* rutile SnO<sub>2</sub>, N incorporated on the O sublattice: HSE metastable ε(2+/3+) − E<sub>v</sub> 0.74 eV, metastable E<sub>c</sub> − ε(2+/3+) 2.10 eV, metastable ε(+/2+) − E<sub>v</sub> 1.02 eV, metastable E<sub>c</sub> − ε(+/2+) 1.82 eV, metastable ε(0/+) − E<sub>v</sub> 0.32 eV, metastable E<sub>c</sub> − ε(0/+) 2.53 eV